Simulation summary

compound, functional, remark, 300 K thermopower [μV/K]
amorphous W7B3 alloy, DFT-r2SCAN, a learned potential made the glass; not converged, -2.9
amorphous Ta59Nb23Al18, DFT-r2SCAN, a learned potential made the glass; some cells are partly ordered; not converged, 2.0
"amorphous W-Mo-B alloy (31 at.% Mo and 10 at.% B, balance W)", DFT-r2SCAN, a learned potential made the glass; some cells are partly ordered; not converged, 1.2
"amorphous W-Mo alloy (45 at.% Mo, balance W)", DFT-r2SCAN, a learned potential made the glass; some cells are partly ordered; not converged, 2.0
"a-Ta-Hf-N (35 at.% Hf and 5 at.% N, balance Ta)", DFT-r2SCAN, a learned potential made the glass; some cells are partly ordered; not converged, 2.3
amorphous Zr67Cu28Al5, DFT-r2SCAN, a learned potential made the glass; not converged, 2.8
"amorphous Ta-Nb-B-Pd alloy (23 at.% Nb, 8 at.% B and 7 at.% Pd, balance Ta)", DFT-r2SCAN, a learned potential made the glass; not converged, 1.8
"amorphous Mo-Ti-Si alloy (16 at.% Ti and 12 at.% Si, balance Mo)", DFT-r2SCAN, a learned potential made the glass; not converged, 0.4
"amorphous Ca-Ti-La alloy (20 at.% Ti and 12 at.% La, balance Ca)", DFT-r2SCAN, a learned potential made the glass; the alloy has partly unmixed; some cells are partly ordered; not converged, 0.5
"amorphous Ti-Ta-Ni alloy (33 at.% Ta and 8 at.% Ni, balance Ti)", DFT-r2SCAN, a learned potential made the glass; some cells are partly ordered; not converged, 4.0
"amorphous W-Zr-B alloy (13 at.% Zr and 10 at.% B, balance W)", DFT-r2SCAN, a learned potential made the glass; not converged, 1.4
"amorphous Ti-La-Nb alloy (27 at.% La and 18 at.% Nb, balance Ti)", DFT-r2SCAN, a learned potential made the glass; the alloy has partly unmixed; not converged, 0.1
"amorphous Zr-P-Ta-Cu alloy (20 at.% P, 19 at.% Ta and 10 at.% Cu, balance Zr)", DFT-r2SCAN, a learned potential made the glass; not converged, 1.1
"amorphous W-Mo-Ta alloy (33 at.% Mo and 8 at.% Ta, balance W)", DFT-r2SCAN, a learned potential made the glass; some cells are partly ordered; not converged, 2.3
"amorphous Zr-Si alloy (21 at.% Si, balance Zr)", DFT-r2SCAN, a learned potential made the glass; not converged, 1.3
"amorphous Ni-B-W alloy (38 at.% B and 12 at.% W, balance Ni)", DFT-r2SCAN, a learned potential made the glass; not converged, -0.1
"amorphous Ni-Ti-P alloy (21 at.% Ti and 16 at.% P, balance Ni)", DFT-r2SCAN, a learned potential made the glass; not converged, 3.8
"amorphous Zr-Ni-P-Ta alloy (9 at.% Ni, 8 at.% P and 6 at.% Ta, balance Zr)", DFT-r2SCAN, a learned potential made the glass; not converged, 2.6
amorphous Al90La10, DFT-r2SCAN, a learned potential made the glass; not converged, 0.5
amorphous Ti75Al25, DFT-r2SCAN, a learned potential made the glass; some cells are partly ordered; not converged, 0.5
amorphous Mg61Ta32Ni7, DFT-r2SCAN, a learned potential made the glass; the alloy has partly unmixed; some cells are partly ordered; not converged, 3.0
amorphous Ta7C3 alloy, DFT-r2SCAN, a learned potential made the glass; not converged, -0.9
amorphous Ni64Zr19Ti17, DFT-r2SCAN, a learned potential made the glass; some cells are partly ordered; not converged, 0.3
amorphous W79Ta21, DFT-r2SCAN, a learned potential made the glass; some cells are partly ordered; not converged, 0.5
amorphous Ca55Al45, DFT-r2SCAN, a learned potential made the glass; not converged, 3.5
amorphous W4Ni alloy, DFT-r2SCAN, a learned potential made the glass; some cells are partly ordered; not converged, 1.4
"amorphous W-Ti alloy (22 at.% Ti, balance W)", DFT-r2SCAN, a learned potential made the glass; some cells are partly ordered; not converged, 1.1
"amorphous W-Cu-P alloy (15 at.% Cu and 5 at.% P, balance W)", DFT-r2SCAN, a learned potential made the glass; not converged, 0.1
"amorphous Ta-Ti-Ni alloy (37 at.% Ti and 25 at.% Ni, balance Ta)", DFT-r2SCAN, a learned potential made the glass; not converged, 3.7